Calculated properties

* Mg at the Σ3 (111)[1-10] symmetric tilt grain boundary in fcc Rh, most stable site, one solute atom per 0.75 nm²: r2SCAN meta-GGA shortest Mg-Rh distance from the solute 2.69 Å, Bader charge of the Mg solute 1.62 e, Voronoi volume of the Mg solute 13.9 Å³
* α-cristobalite SiO2(101) with 4.9 single silanols per nm², band of the O-H stretch of weakly hydrogen-bonded OH bonded to Hf and Si (one mode per cell) at the reacting site after the step O-HfCl3* + H2Se → O-HfCl2(SeH)* + HCl (earlier: HfCl4 binds at O-H and loses Cl as HCl), 1.6 nm² cell: r²SCAN+rVV10 (remark: the product may have lower forms) mean length of the stretching bonds 0.977 Å, Cartesian force constant between the bond's two atoms (along the bond) 43.4 eV/Å², hydrogen-bond length from H to O 2.24 Å